Computed values

MACE-MPA-0 (machine-learned potential) run on AlNiTh(10-10) surface (space group No. 189), 6.0 Å film finished: γ_surf = 1.4 J/m²